According to DFT-PBEsol, monoclinic TiTa<sub>5</sub>C<sub>3</sub>Si<sub>3</sub> [Cm, #8] (ε<sub>biax</sub> = -0.75% in the (001) plane) has a lattice parameter a of 19.21 Å, a b of 3.104 Å, a lattice constant c of 5.572 Å, a theoretical density of 10.99 g/cm³, a ⟨d<sub>NN</sub>⟩ of 2.231 Å and a shortest C–neighbor distance in the first coordination shell of 2.080 Å.
According to DFT-PBE, trigonal AlGaAsSb [P3m1, #156] (-1% uniaxial strain parallel to [1-100]) has a lattice parameter a of 4.201 Å, a lattice constant c of 20.76 Å, a theoretical density of 4.575 g/cm³, a ⟨d<sub>NN</sub>⟩ of 2.552 Å, a shortest Al–neighbor distance in the first coordination shell of 2.491 Å and a first-shell Al bond distance (max.) of 2.690 Å.